Simulation summary

SCAN gives a sheet of NaTaOCl4 an ionization potential of 8.3 eV.
r2SCAN predicts that the (110) face of Ni (Fm3̄m) (3.7 Å slab) has a work function of 4.3 eV. When it is measured, the work function is 5.04 eV (fcc, single crystal, (110) face, photoemission).
PBEsol predicts that the (001) face of AlMg₅Pt₆ (Immm) (6.2 Å slab) has a surface energy of 1.5 J/m2.
HSE06 predicts that Lu substituting for Ca in CaZnO2 (Pnma) (1 in 8) has a substitution energy of 0.3 eV.
rVV10 gives Rb substituting for Ba in Al₂BaTe₄ (P4/nbm) (substituted fraction x = 1/4) a theoretical widest gap near the Fermi level of 1.397 eV and a theoretical gap between filled and empty levels of 0.000 eV.
HSE06+D3(BJ) predicts that a neutral vacancy on the Hf sublattice (next to 3 S and 3 Se) in Hf₃S₅Se₅Ta₂ (P3m1) (supercell of 45 atoms) has a density of states within about 0.4 eV of the Fermi level of 0.277 states/eV per atom.
r²SCAN+SOC predicts that the (001) face of HgLiTe₂Tl (C2/m) (9.1 Å slab) (remark: doubtful: it includes the strain energy of another functional's geometry) has a surface energy of 0.1 J/m2.
r2SCAN predicts that BiMo₂N₆Y (C2/c) has a density of 6.153 g/cm³, a mean distance to the nearest neighbour of 1.921 Å, a lattice constant a of 10.74 Å, a lattice constant b of 9.812 Å, a lattice constant c of 6.175 Å and a β of the conventional cell of 107.9 °.